When wurtzite MgO (space group P6₃mc) is calculated with mBJ, the calculated bandgap energy is 5.79 eV. When MgO (Fm-3m) is measured, the band gap is 7.8 eV (direct).
When Sn₆SiS₄O₄ (space group F4̄3m) is calculated with rVV10, the calculated bandgap energy is 0.27 eV.